When rhombohedral BiIn2O6Sc [R3, rhombohedral] is calculated with r²SCAN, the static dielectric constant is 24.7.

When Ba2Sr(BO3)2 [C2/m] is calculated with r²SCAN, the static dielectric constant is 12.6.